Calculated properties

1. freestanding (011)-oriented ZrO₂ thin film 8 cation layers thick, cut from the ferroelectric orthorhombic Pca2_1 phase, polar c axis, 1×2 supercell, 1 OH⁻ adsorbed on the positive surface and as many H⁺ on the negative surface per 76 Å² cell: one-shot HSE06 on r2SCAN+rVV10 orbitals and geometries (remark: not checked against measurements) parent-crystal ΔE vs. bulk monoclinic (P21/c) 62.4 meV per cation
2. slab model of the orthorhombic Pbcn Hf₀.₅Zr₀.₅O₂ (111) surface (free-standing, 5 cation layers), orientation given in the axes of a 4.9 × 5.7 × 5.2 Å cell, Hf planes alternating with Zr planes, both faces clean: r2SCAN on r2SCAN+rVV10 geometries (remark: not checked against measurements) parent-crystal ΔE vs. bulk monoclinic (P21/c) 107.4 meV per cation
3. isolated slab with 6 metal-atom layers built from bulk P42/nmc HfO₂ in the (001) orientation, indexing cell 3.6 Å × 3.6 Å × 5.2 Å, H₂O uptake of 1 per 25 Å² per side: one-shot HSE06 on r2SCAN+rVV10 orbitals and geometries (remark: not checked against measurements) parent-crystal ΔE vs. bulk monoclinic (P21/c) 155.5 meV per cation